DFT results

At the r2SCAN level, Ba2Cr2OSe2F2 [I4/mmm] shows an unscreened plasma frequency of 0.42 eV, an rms Fermi velocity ⟨v_F²⟩^(1/2) of 1.36 ×10⁵ m/s, a resistivity–mean free path product (ρλ) of 425 ×10⁻¹⁶ Ω m², a minimum plasma frequency of 0.02 eV, a max. plasma freq. of 0.52 eV and a resistivity × MFP along the best axis of 284 ×10⁻¹⁶ Ω m².